| crystal | space group | case | theory | calculated E_gap (HOMO-LUMO) [eV] |
|---|---|---|---|---|
| TiS3 | P21/m, no. 11 | - | LDA | 0.153 |
| Sn3GeSi2 | I-4m2 | neutral Sn vacancy (next to 2 Ge and 2 Si), 30-atom cell | r2SCAN | 0.000 |
| Cd5HgS4Te2 | P1 | - | PBEsol+D3(BJ) | 0.031 |
| ordered Si0.5Ge0.5 | Imm2, no. 44 | V_Si (q = 0) center (site 3 of 5), 32-atom cell | r2SCAN | 0.000 |
| In7PAs4Sb2 | R3m | neutral In vacancy (site 1 of 7), 42-atom cell | BEEF-vdW | 0.000 |
| Ge2Si | C2, no. 5 | V_Ge (q = 0) center (site 2 of 4), 24-atom cell | PBEsol | 0.000 |
| Ge6TeSe5 | Cm, no. 8 | He_i (q = 0) center, 36-atom cell | PBEsol | 0.140 |
| Ba3SiO5 | I4/mcm | Cr substituting for Si, 1 in 4 | PBEsol | 0.889 |